BaO(100)/cubic ZrO2(110); r²SCAN+rVV10; work of separation: 1.42 J/m²; shortest distance across: 2.04 Å; interface dipole: -2.04 eV
BaS3(101) with an InSe(0001) [P63/mmc] overlayer; r²SCAN+rVV10 with HSE06 band edges; valence offset (film less substrate): -0.50 eV; conduction offset (film less substrate): -1.83 eV
Se in place of Ge or Si at the interface of C49-TiSi2(010) on Si0.5Ge0.5(001), 0.81×10¹⁴ per cm²; r2SCAN (remark: an idealized interface; this method failed its lab check); segregation energy (from the interior of Si0.5Ge0.5): -2.88 eV; segregation energy (from the interior of C49-TiSi2): -2.52 eV; shift of the electron barrier (doped less clean): 0.02 eV
Pd(001) on AlN(10−10) (wurtzite structure); r²SCAN+rVV10 (remark: this method failed its lab check); work of separation: 2.78 J/m²; work of adhesion (at most twice the metal's surface energy): 2.78 J/m²; contact angle: 71 degrees